{"formula": "BaCuGa2", "sg": "Cmcm, no. 63", "case": "(001) facet, 14.2 Å film", "xc": "r2SCAN+D3(BJ)-ATM", "work function [eV]": 3.2}
{"formula": "NpOSe", "sg": "P4/nmm", "case": "(100) surface, 9.5 Å film", "xc": "PBEsol", "remark": "doubtful", "work function [eV]": 4.6}